DFT results

AuAl2 (purple plague) in Fm-3m, unsupported Ø 1.07 nm nanowire with [110] axial orientation, made, 21-atom Al14Au7 repeat unit
functional: DFT-r2SCAN
bond deficit of the ideal cut normalised to the bulk bond count (r_cut = 3.12 Å): 26 %
fraction of atoms with CN < CN_bulk in the ideal bulk-truncated structure: 76 %